Q: What does r2SCAN meta-GGA give for RhHf₆As₂ in P-62m?
A: The intraband plasma frequency is 3.66 eV, the root mean square (RMS) electron velocity on the Fermi surface is 4.35 ×10⁵ m/s, the product of electrical resistivity ρ and carrier mean free path λ is 16.3 ×10⁻¹⁶ Ω m², the minimum plasma frequency is 2.19 eV, the maximum plasma energy ħω_p is 5.53 eV and the figure of merit ρλ along the optimal transport axis is 7.38 ×10⁻¹⁶ Ω m².